Computed values

DFT-r2SCAN predicts that LaRhGe2Si (I4mm) has an absorption cross section per unit volume of a small sphere in water from 400 to 700 nm of 13 μm²/μm³ and an absorption cross section per unit volume of a small sphere in water from 700 to 1350 nm of 4.6 μm²/μm³.
DFT-r2SCAN predicts that Mg2GaAs (#166) has an absorption cross section per unit volume of a small sphere in water from 400 to 700 nm of 10 μm²/μm³ and an absorption cross section per unit volume of a small sphere in water from 700 to 1350 nm of 6.1 μm²/μm³.